non-polar orthorhombic (Pbcn) HfO2 with Lu on 6.25% of the cation sites and Ta on 6.25% of the cation sites, stress-free, one quasi-random Hf28Lu2Ta2O64 cell by r2SCAN+rVV10 => volume per cation site 36.51 Å³
wurtzite GaN with Sc on 25% of the cation sites, (0001) film at +1% biaxial strain, one quasi-random Ga36Sc12N48 cell by r2SCAN+rVV10 => volume per cation site 24.25 Å³, c/a ratio 1.559, mean internal parameter u 0.3876, mean in-plane stress (positive if tensile) 3.2 GPa
zincblende AlN with 29.2% Sc cation substitution, stress-free, one quasi-random Al34Sc14N48 cell by r2SCAN+rVV10 => volume per cation site 22.94 Å³
polar orthorhombic (Pca21) HfO2 with Ni on 3.12% of the cation sites and compensating vacancies on 1.56% of the O sites, stress-free, one quasi-random Hf31NiO63 cell, uniform polarization reversal with the polar and spacer layers swapping roles by r2SCAN+rVV10 (remark: another path to the same state is lower) => volume per cation site (at the transition state) 35.12 Å³, calculated band gap (at the transition state) 2.54 eV
polar orthorhombic (Pca21) Hf0.5Zr0.5O2 with Ga on 6.25% of the cation sites and Ta on 6.25% of the cation sites, stress-free, one quasi-random Hf14Zr14Ga2Ta2O64 cell, lowest unconstrained path found for polarization reversal in 32 formula units by r2SCAN+rVV10 => volume per cation site (at the transition state) 33.44 Å³, calculated band gap (at the transition state) 4.38 eV
wurtzite AlN with La on 16.7% of the cation sites, (0001) film at -2% biaxial strain, one quasi-random Al40La8N48 cell, lowest unconstrained path found for polarization reversal in 48 formula units by r2SCAN+rVV10 => volume per cation site (at the transition state) 23.47 Å³, c/a ratio (at the transition state) 1.685, calculated band gap (at the transition state) 2.71 eV
monoclinic (P21/c) HfO2 with La on 6.25% of the cation sites and Nb on 6.25% of the cation sites, clamped to the polar phase's (001) plane at 0% biaxial strain, in its own lowest orientation, one quasi-random Hf28La2Nb2O64 cell by r2SCAN+rVV10 => volume per cation site 34.63 Å³, mean in-plane stress (positive if tensile) -0.8 GPa
Cr-doped tetragonal (P42/nmc) ZrO2 with Cr on 12.5% of cation sites and compensating vacancies on 3.12% of O sites, stress-free, one quasi-random Zr28Cr4O62 cell by r2SCAN+rVV10 (remark: the tetragonal cell is distorted, and is tetragonal only on average) => volume per cation site 33.04 Å³, net spin moment of the cell (from a start with parallel spins) 12 μB
barium-doped HfO2 in the polar Pca2_1 phase, Ba on 3.12% of cation sites with compensating V_O on 1.56% of O sites, stress-free, one quasi-random Hf31BaO63 cell by r2SCAN+rVV10 => volume per cation site 33.42 Å³, mean polar displacement of the anions from their fluorite sites 0.289 Å
wurtzite GaN with Mg on 8.33% of the cation sites and Hf on 8.33% of the cation sites, stress-free, one quasi-random Ga40Mg4Hf4N48 cell by r2SCAN+rVV10 => volume per cation site 23.42 Å³, c/a ratio 1.607, mean internal parameter u 0.3806
wurtzite GaN with Ca on 8.33% of the cation sites and Ti on 8.33% of the cation sites, (0001) film at +2% biaxial strain, one quasi-random Ga40Ca4Ti4N48 cell by r2SCAN+rVV10 => volume per cation site 24.24 Å³, c/a ratio 1.553, mean internal parameter u 0.3865, mean in-plane stress (positive if tensile) 6.8 GPa
In-substituted GaN in the rocksalt structure (In cation-site fraction 16.7%), stress-free, one quasi-random Ga40In8N48 cell by r2SCAN+rVV10 => volume per cation site 19.82 Å³